Computed values

r²SCAN predicts that Te on the As site in Ba2Mn3As2O2 (No. 119) (1-in-8 replacement) (remark: doubtful: it includes the strain energy of another functional's geometry) has a substitution energy of 0.75 eV. SevenNet-0 (machine-learned potential) gives In substituting for Ge in GeSi3C3Sn (P3m1) (1 in 4) a substitution energy of 0.23 eV. GGA-PBE predicts that Ag on the Au site (next to 12 Au) in Au4Cu (No. 166) (1-in-28 replacement) has a substitution energy of -0.15 eV. LDA gives P on the C site (next to 3 Nb and 1 Si) in NbSiC2 (No. 186) (1-in-16 replacement) a substitution energy of 0.17 eV.